{"compound": "ZnScO2", "space_group": "R3m", "method": "DFT (r2SCAN)", "net magnetization [μB per atom]": 0.00}
{"compound": "La₄SbO₄I", "space_group": "C2/m, monoclinic", "method": "r2SCAN+D4", "G-modulus [GPa]": 35, "Young's modulus E [GPa]": 89}
{"compound": "Bi₂Mg₈Te₅", "space_group": "P3m1, trigonal", "method": "r2SCAN+rVV10", "formation energy per atom [eV per atom]": -0.76}
{"compound": "Rb₂HfTaTe₆", "space_group": "Fm-3m, cubic", "method": "r2SCAN+rVV10", "V/N [A^3/atom]": 34.3}
{"compound": "CrMoO₃", "space_group": "R-3, rhombohedral", "method": "r2SCAN+U", "G-modulus [GPa]": 90, "Young's modulus E [GPa]": 236}
{"compound": "NiZr₂O₅", "space_group": "P2₁/c, monoclinic", "method": "r2SCAN+U", "V/N [A^3/atom]": 11.9}
{"compound": "Na14LaTcSi4O20", "space_group": "I-4", "method": "hybrid DFT (HSE06)", "calculated energy band gap [eV]": 2.06}
{"compound": "CoAl₂Ge", "space_group": "C2/m, monoclinic", "system": "spin polarisation off", "method": "DFT (r2SCAN)", "calculated energy band gap [eV]": 0.00}
{"compound": "InAl₂As₃", "space_group": "Imm2, orthorhombic", "method": "DFT (r2SCAN)", "mass density [g/cm3]": 4.44, "E_hull (compound itself excluded from the hull) [meV per atom]": 6, "E_coh per atom [eV per atom]": 3.57}
{"compound": "infinite-layer CaCuO₂", "method": "r2SCAN+U", "G-modulus [GPa]": 74, "Young's modulus E [GPa]": 189}
{"compound": "NbF₄ (niobium tetrafluoride)", "space_group": "C2/m, monoclinic", "method": "r2SCAN+rVV10", "net magnetization [μB per atom]": 0.00}
{"compound": "NiGe₆", "space_group": "R-3m, rhombohedral", "method": "DFT (r2SCAN)", "mass density [g/cm3]": 6.06, "E_hull (compound itself excluded from the hull) [meV per atom]": 313, "E_coh per atom [eV per atom]": 3.75, "DOS at the Fermi level [per eV per atom]": 0.38}